Calculated properties

Formula	Space group	Case	Method	Result
tetragonal ZrNi$_6$Al	P4/mmm	(110)-plane biaxial strain: +1.5%	DFT-PBEsol	lowest optical phonon at the zone centre (negative if imaginary) 136.4 cm⁻¹
Sc2GeSb2Te7	P-3m1	+2% biaxial strain in the (0001) plane	r2SCAN+rVV10	volume 32 Å³/atom